## LaAlGe (I41md)
PET-OMat-S (machine-learned potential) results
ΔEf: -0.7 eV/atom

## KBiHf2O6 (Amm2), initial symmetry: Cm (No. 8)
DFT-PBE results
ΔEf: -2.6 eV/atom

## Cs2AuInBr6 (P4/mmm)
DFT-PBE results
remark: doubtful: it includes the strain energy of another functional's geometry
ΔEf: -1.2 eV/atom

## EuMn6Ge5Si (Cmcm)
PBE+U results
ΔEf: -0.2 eV/atom

## Bi2RuAlO6 (P4/mmm)
SCAN results
remark: doubtful: it includes the strain energy of another functional's geometry
ΔEf: -1.5 eV/atom

## RuIr2Si6 (I4/mmm)
PET-OMat-S (machine-learned potential) results
ΔEf: -0.4 eV/atom

## NaAlTe2 (I4/mcm)
DFT-PBEsol results
ΔEf: -0.6 eV/atom

## TaNbP2 (C2)
DFT-PBE results
ΔEf: -1.0 eV/atom

## NbAg (R-3m)
r²SCAN+rVV10 results
ΔEf: 0.3 eV/atom

## TaZr2C3 (I4/mmm)
DFT-PBEsol results
ΔEf: -0.9 eV/atom

## Zr3AlN (Pm-3m)
optB88-vdW results
remark: doubtful: it includes the strain energy of another functional's geometry
ΔEf: -1.0 eV/atom

## FeCo2Pt (C2/m)
DFT-PBEsol results
ΔEf: 0.1 eV/atom